Computed values

Experimentally, Au (fcc, Fm-3m) has a work function of 5.2 eV (single crystal, (110) face). PBE+rVV10L gives a (110)-oriented Au surface (#229) (film 4.6 angstroms in thickness) an electron work function of 5.43 eV.

DFT-PBE gives a (100)-oriented TiPtSi₂ surface (#31) (film 8.1 angstroms in thickness) an electron work function of 4.39 eV.

When PtSi (Pnma) is measured, the work function is 5.4 eV (300 K). PW91 gives a (010)-oriented orthorhombic PtSi surface (film 9.1 angstroms in thickness) an electron work function of 5.03 eV.

DFT-PBEsol gives a (001)-oriented NbPt₂ surface (#71) (film 16.9 angstroms in thickness) an electron work function of 5.33 eV.

DFT-r2SCAN gives a (110)-oriented PdAsSe surface (#198) (film 8.6 angstroms in thickness) an electron work function of 5.18 eV.

DFT-r2SCAN predicts that the (001) surface of Ta3Ge5Si (C2) (20.1 Å film) has an electron work function of 4.40 eV.

Experimentally, HfSi2 (Cmcm) has a work function of 4.51 eV (298 K). DFT-PBE gives the (001) surface of C49 HfSi2 (Cmcm) (3.7 Å film) an electron work function of 4.28 eV.

In experiments on WSi2 (I4/mmm), the work function is 4.7 eV (approximate mid-value of reported values). MS2 gives a (0001)-oriented hexagonal WSi₂ surface (#180) (film 8.8 angstroms in thickness) an electron work function of 4.28 eV.

WC gives a (010)-oriented Sb₄SeTe₅ surface (#12) (film 6.3 angstroms in thickness) an electron work function of 4.83 eV.

DFT-r2SCAN predicts that a (110)-oriented Ru₂CoPtAl₄ surface (#123) (film 10.5 angstroms in thickness) has an electron work function of 4.85 eV.

optB88-vdW gives a sheet of PbSi3C3Sn (R3m) (2 layers) (remark: doubtful) an electron work function of 4.69 eV.

DFT-r2SCAN predicts that a (110)-oriented Hf₂ZrCN₂ surface (#107) (film 9.1 angstroms in thickness) has an electron work function of 2.37 eV.